Simulation summary

Q: What does DFT (r2SCAN) give for double perovskite Ca₂ScTaO₆?
A: The average vibrational frequency of the calcium atoms is 209 1/cm, the average vibrational frequency of the scandium atoms is 295 1/cm, the average vibrational frequency of the tantalum atoms is 179 1/cm and the average vibrational frequency of the oxygen atoms is 418 1/cm.

Q: What does r²SCAN+rVV10 give for BaSr₂CaSe₄ (space group No. 10)?
A: The average vibrational frequency of the barium atoms is 100 1/cm, the average vibrational frequency of the strontium atoms is 116 1/cm, the average vibrational frequency of the calcium atoms is 147 1/cm and the average vibrational frequency of the selenium atoms is 119 1/cm.

Q: What does DFT (r2SCAN) give for Sn(PO₄)F (space group No. 62)?
A: The average vibrational frequency of the tin atoms is 218 1/cm, the average vibrational frequency of the phosphorus atoms is 655 1/cm, the average vibrational frequency of the oxygen atoms is 518 1/cm and the average vibrational frequency of the fluorine atoms is 312 1/cm.

Task: estimate the DFT (r2SCAN) result for K2NiF4-type Rb₂MgF₄ (space group No. 139).
Answer: average vibrational frequency of the rubidium atoms 97 1/cm, average vibrational frequency of the magnesium atoms 339 1/cm and average vibrational frequency of the fluorine atoms 252 1/cm

Task: estimate the r²SCAN+U result for SrLaNiRuO₆ (space group No. 7).
Answer: average vibrational frequency of the strontium atoms 139 1/cm, average vibrational frequency of the lanthanum atoms 122 1/cm, average vibrational frequency of the nickel atoms 224 1/cm, average vibrational frequency of the ruthenium atoms 270 1/cm and average vibrational frequency of the oxygen atoms 402 1/cm

Task: estimate the r²SCAN+U+rVV10 result for CsTl₂MnCl₅ (space group No. 140).
Answer: average vibrational frequency of the cesium atoms 59 1/cm, average vibrational frequency of the thallium atoms 41 1/cm, average vibrational frequency of the manganese atoms 172 1/cm and average vibrational frequency of the chlorine atoms 132 1/cm

Task: estimate the r²SCAN+U result for Cu2CoCrO4 (space group P-3m1).
Answer: average vibrational frequency of the copper atoms 170 1/cm, average vibrational frequency of the cobalt atoms 344 1/cm, average vibrational frequency of the chromium atoms 331 1/cm and average vibrational frequency of the oxygen atoms 537 1/cm

Q: What does DFT (r2SCAN) give for akimotoite (magnesium metasilicate)?
A: The average vibrational frequency of the magnesium atoms is 353 1/cm, the average vibrational frequency of the silicon atoms is 514 1/cm and the average vibrational frequency of the oxygen atoms is 552 1/cm.

Q: What does DFT (r2SCAN) give for Mn₁₁Pd₂₁ (space group No. 123)?
A: The average vibrational frequency of the manganese atoms is 171 1/cm and the average vibrational frequency of the palladium atoms is 138 1/cm.

Task: estimate the r²SCAN+U result for Mg₅VO₆ (space group No. 12).
Answer: average vibrational frequency of the magnesium atoms 345 1/cm, average vibrational frequency of the vanadium atoms 288 1/cm and average vibrational frequency of the oxygen atoms 445 1/cm

Q: What does r²SCAN+U+rVV10 give for Cs₄Bi₂MnCl₁₂ (space group No. 166)?
A: The average vibrational frequency of the cesium atoms is 48 1/cm, the average vibrational frequency of the bismuth atoms is 91 1/cm, the average vibrational frequency of the manganese atoms is 159 1/cm and the average vibrational frequency of the chlorine atoms is 134 1/cm.

Task: estimate the DFT (r2SCAN) result for Ti2Se (space group Pnnm).
Answer: average vibrational frequency of the titanium atoms 224 1/cm and average vibrational frequency of the selenium atoms 192 1/cm

Q: What does DFT (r2SCAN) give for olivine lithium magnesium phosphate?
A: The average vibrational frequency of the lithium atoms is 335 1/cm, the average vibrational frequency of the magnesium atoms is 318 1/cm, the average vibrational frequency of the phosphorus atoms is 652 1/cm and the average vibrational frequency of the oxygen atoms is 523 1/cm.

Q: What does r²SCAN+rVV10 give for Cu2HgSnTe3Se (space group Cm)?
A: The average vibrational frequency of the copper atoms is 122 1/cm, the average vibrational frequency of the mercury atoms is 60 1/cm, the average vibrational frequency of the tin atoms is 129 1/cm, the average vibrational frequency of the tellurium atoms is 114 1/cm and the average vibrational frequency of the selenium atoms is 147 1/cm.

Task: estimate the r²SCAN+U result for lanthanum nickel manganite (La₂NiMnO₆) (space group No. 14).
Answer: average vibrational frequency of the lanthanum atoms 130 1/cm, average vibrational frequency of the nickel atoms 244 1/cm, average vibrational frequency of the manganese atoms 348 1/cm and average vibrational frequency of the oxygen atoms 400 1/cm

Task: estimate the r²SCAN+U result for ZnIn₂CrO₆ (space group No. 1).
Answer: average vibrational frequency of the zinc atoms 171 1/cm, average vibrational frequency of the indium atoms 170 1/cm, average vibrational frequency of the chromium atoms 324 1/cm and average vibrational frequency of the oxygen atoms 436 1/cm